crystal & system & functional & remark & initial-state O 1s core-level binding energy shift relative to the O average in the defect-free film [eV] & initial-state contribution to the O 1s binding energy shift, referenced to the same atom with no defect present [eV] \\
\hline
amorphous gallium-zinc oxide (1:1 Ga:Zn) & O atom (bonded to 1 Ga and 2 Zn; 1.56 Å from the defect) at interstitial H (charge -1; as a hydroxyl; nearest metals Zn at 2.4 Å, Zn at 2.5 Å, Ga at 2.6 Å, Zn at 2.7 Å and Ga at 2.9 Å) & DFT (r2SCAN) & not checked against measurements; a learned potential made the glass; metals trap two of the electrons; without the cell's charged background, about 0.2 eV higher per unit of positive charge; with the core hole its sign may differ & -0.15 & -0.09 \\